| formula | case | method | remark | result |
|---|---|---|---|---|
| hydroxylated monoclinic ZrO₂ (001) facet with 7.5 μ-OH groups per nm² | N atom (in C6H18N3Zr; bonded to 2 C and Zr; one of 2 alike) of the adsorbed product of the step O-H* + Zr(NMe2)4 → O-Zr(NMe2)3* + HNMe2, adsorption density 0.93 nm⁻² | HSE06 ΔSCF on r2SCAN+rVV10 geometries | not checked against measurements; the product may have lower forms | core-level N 1s binding-energy shift (relative to N bonded to 2 C and Zr in gaseous Zr(NMe2)4) -0.47 eV |
| SiO₂(101) (α-cristobalite, single SiOH: 4.9 nm⁻²) | N atom (in a molecule with no bond to the surface; bonded to 2 C and Mo; one of 4 alike) of intact adsorbed Mo(NMe2)4, adsorption density 0.61 nm⁻² | HSE06 ΔSCF on r2SCAN+rVV10 geometries | not checked against measurements | core-level N 1s binding-energy shift (relative to N bonded to 2 C and Mo in gaseous Mo(NMe2)4) 0.04 eV |
| GaN/Si₃N₄ heterostructure formed on the polar surfaces of GaN | N atom (bonded to 2 Si at 1.63 to 1.65 Å with an angle of 118°; 2.8 Å from the defect's centre; 3.5 Å into the amorphous Si3N4 from the interface at the Ga face (0001) of GaN) at an N vacancy (charge 0; spin moment 1 μB; 5.1 Å into the amorphous Si3N4 from the interface at the Ga face (0001) of GaN) in a stack | r2SCAN ΔSCF on HSE06 geometries | atoms' shifts narrowly missed their lab check; one small model of the interface; the mean of any spin-split line; includes a wider rearrangement of the stack; atoms move off their sites; a lower structure may be missing; includes this model's interface dipole | core-level N 1s binding-energy shift (relative to the mean line inside the GaN without the defect) -1.84 eV |
| AlN | Zr-for-Al substitution paired with a Sc-for-Al substitution, charge +1, atom: N with 2 Al at 1.88 to 1.89 Å, 1 Zr at 2.03 Å and 1 Sc at 2.10 Å, 2.0 Å from the defect | PBEsol ΔSCF on r2SCAN geometries | such values missed their lab check | core-level N 1s binding-energy shift (relative to the perfect crystal) 0.40 eV |